DFT results

crystal	case	method	remark	shortest B-Ni distance from the solute [Å]	shortest B-Si distance from the solute [Å]	shortest B-Ti distance from the solute [Å]	Bader charge of the B solute [e]	Hirshfeld magnetic moment of the B solute [μB]	Voronoi volume of the B solute [Å³]
B substituting for Si at the coincidence interface of Si-terminated NiSi2(111) with Ti-terminated TiN(111)	most stable site, one solute atom per 0.88 nm², matched at 7:12 surface cells, rotated by 10.9°, TiN strained by -2.8% and -2.8%	DFT-r2SCAN	an idealized interface, with no sites tried inside the TiN	2.10	2.12	2.28	-1.09	0.00	11.9